Computed values

r2SCAN meta-GGA predicts that ordered Sn2.5Si1.5Pb (space group Imm2) (biaxially strained by +0.5% in the (001) plane) has a volume per atom of 31.4 Å3/atom. BEEF-vdW predicts that Pt7Ge4 (space group Imm2) (same cell size and shape as Ni7Ge4) has a calculated VBM–CBM gap of 0.00 eV. r2SCAN meta-GGA gives TiMoTaSe6 (space group P3m1) a calculated VBM–CBM gap of 0.00 eV. r2SCAN meta-GGA predicts that BaSrMnZn2As2O2 (space group I4mm) has a volume per atom of 18.6 Å3/atom.